| compound | method | energy relative to the starting structure [eV] |
|---|---|---|
| HfO2: polar orthorhombic HfO2 with 1 N, 1 Ti and 1 H added, and 1 Hf and 2 O removed, in charge state +2, structure 9a14b0 | PBEsol | -0.47 |
| Si: silicon with 2 Pd and 1 H added, in charge state −1, structure 857d51 | PBEsol | -0.35 |